{"compound": "RbSn2Br5", "space_group": "I4/mcm", "method": "r2SCAN+rVV10", "electron effective mass [mₑ]": 0.43}
{"compound": "tetragonal K1 Mg4 Sb3", "space_group": "No. 123", "method": "r2SCAN+rVV10", "electron effective mass [mₑ]": 0.41}
{"compound": "monoclinic Ag2 Be2 F7", "space_group": "No. 12", "method": "r2SCAN meta-GGA", "electron effective mass [mₑ]": 6.00}
{"compound": "trigonal Cl6 Cs1 Li1 Ti1", "space_group": "No. 149", "method": "r2SCAN+rVV10", "electron effective mass [mₑ]": 11.00}
{"compound": "anorpiment (As2S3)", "space_group": "No. 2", "method": "r2SCAN+rVV10", "electron effective mass [mₑ]": 0.94}
{"compound": "rhombohedral Hf1 I6 Na2", "space_group": "No. 148", "method": "r2SCAN+rVV10", "electron effective mass [mₑ]": 2.60}
{"compound": "monoclinic Cs2 Ga1 I4 K1", "space_group": "No. 10", "method": "r2SCAN+rVV10", "electron effective mass [mₑ]": 0.63}
{"compound": "monoclinic Cl4 In1 K2 Na1", "space_group": "No. 10", "method": "r2SCAN+rVV10", "electron effective mass [mₑ]": 0.75}
{"compound": "monoclinic Bi2 F8 Fe1", "space_group": "No. 12", "method": "r2SCAN+U", "electron effective mass [mₑ]": 1.30}
{"compound": "monoclinic Mn1 O4 S1", "space_group": "No. 15", "method": "r2SCAN+U", "electron effective mass [mₑ]": 0.77}
{"compound": "hexagonal B10 H10 Li2", "space_group": "No. 181", "method": "r2SCAN meta-GGA", "electron effective mass [mₑ]": 3.20}
{"compound": "monoclinic Li3 N4 Ra2 Ta1", "space_group": "No. 15", "method": "r2SCAN meta-GGA", "electron effective mass [mₑ]": 0.57}